Simulation summary

Compound  Case  Theory  Remark  Electronic energy of the quartet relative to the sextet [eV]
gaseous MoCl(NCMe)2  name: bis(acetonitrile)chloromolybdenum  r2SCAN-D4//ωB97X-D3(BJ)  -  0.10
gaseous ReI3⁻  sextet, anion of: rhenium triiodide  ωB97M-V//ωB97X-D3(BJ)  -  0.55
gaseous Mo(NMe2)  name: (dimethylamido)molybdenum  PBE0-D3(BJ)//ωB97X-D3(BJ)  -  0.78
gaseous CrO⁻  sextet, anion of: chromium monoxide  B2GP-PLYP-D3(BJ)//ωB97X-D3(BJ)  a ground state's spin is unsure  0.05
gaseous RuS⁺  sextet, cation of: ruthenium monosulfide  B2GP-PLYP-D3(BJ)//ωB97X-D3(BJ)  a ground state's spin is unsure  0.34
gaseous NbBr⁻  sextet, anion of: niobium monobromide  ωB97M-V//ωB97X-D3(BJ)  a ground state's spin is unsure  0.08
gaseous FeS2⁻  sextet, anion of: iron disulfide  PBE0-D3(BJ)//ωB97X-D3(BJ)  the quartet is spin-contaminated, so the true gap may differ much  0.39
gaseous MoMeF⁻  sextet, anion of: fluoro(methyl)molybdenum  B2GP-PLYP-D3(BJ)//ωB97X-D3(BJ)  a ground state's spin is unsure  0.27
gaseous Mo(CO)(CNMe)⁺  sextet, cation of: carbonyl(methyl isocyanide)molybdenum  r2SCAN-D4//ωB97X-D3(BJ)  -  0.21
gaseous MoF(OH)⁻  sextet, anion of: fluoro(hydroxo)molybdenum  r2SCAN-D4//ωB97X-D3(BJ)  a ground state's spin is unsure  0.25
gaseous Fe(iPr-amd)  name: (N,N'-diisopropylacetamidinato)iron  r2SCAN-D4//ωB97X-D3(BJ)  the quartet is spin-contaminated, so the true gap may differ much; a ground state's spin is unsure  0.22
gaseous MoMe(CO)  name: carbonyl(methyl)molybdenum  r2SCAN-D4//ωB97X-D3(BJ)  -  0.15
gaseous OsI2⁺  sextet, cation of: osmium diiodide  B2GP-PLYP-D3(BJ)//ωB97X-D3(BJ)  -  0.11
gaseous Mo(CO)(PH3)⁺  sextet, cation of: carbonyl(phosphine)molybdenum  ωB97M-V//ωB97X-D3(BJ)  -  0.35
gaseous FeI2⁺  sextet, cation of: iron diiodide  r2SCAN-D4//ωB97X-D3(BJ)  the quartet is spin-contaminated, so the true gap may differ much; a ground state's spin is unsure  0.75
gaseous FeCl2(CO)⁺  sextet, cation of: carbonyldichloroiron  ωB97M-V//ωB97X-D3(BJ)  -  0.54